Calculated properties

| Formula | Space group | Functional | Remark | Heat of formation [eV atom⁻¹] |
|---|---|---|---|---|
| Sn4Au4SrBa | P4mm, No. 99 | DFT (PBEsol) | - | -0.6 |
| Ag3Mn | P4/nmm, No. 129 | MS-B86bl | doubtful: it includes the strain energy of another functional's geometry | 0.1 |
| Fe2BeSi | Fm-3m, No. 225 | RPA@PBEsol | doubtful: it includes the strain energy of another functional's geometry | -0.3 |
| TaGa2SbO8 | Cmmm, No. 65 | hybrid DFT (HSE06) | - | -2.1 |